Computed values

individual Cu ad-atom on Cu(100) whose topmost layer has one in four atoms replaced by Sb / transition-state theory on PBEsol with r²SCAN+rVV10's prefactor (remark: not checked against measurements; the adatom is metastable, as it's lower once it enters or rearranges the surface; the added element's arrangement is assumed) / surface-diffusion hop rate per path, lowest-barrier direction, 25 °C 84000 s⁻¹ / surface-diffusion hop rate per path, lowest-barrier direction, 100 °C 2.9e+06 s⁻¹ / surface-diffusion hop rate per path, lowest-barrier direction, 250 °C 1.6e+08 s⁻¹ / surface-diffusion hop rate per path, lowest-barrier direction, 400 °C 1.5e+09 s⁻¹
single adatom of W on Ru(0001) with one quarter of its top-layer sites taken by Sn / transition-state theory on PBEsol (remark: not checked against measurements; the added element's arrangement is assumed) / surface-diffusion hop rate per path, lowest-barrier direction, 25 °C 3.5e-21 s⁻¹ / surface-diffusion hop rate per path, lowest-barrier direction, 100 °C 1.5e-14 s⁻¹ / surface-diffusion hop rate per path, lowest-barrier direction, 250 °C 5e-07 s⁻¹ / surface-diffusion hop rate per path, lowest-barrier direction, 400 °C 0.0076 s⁻¹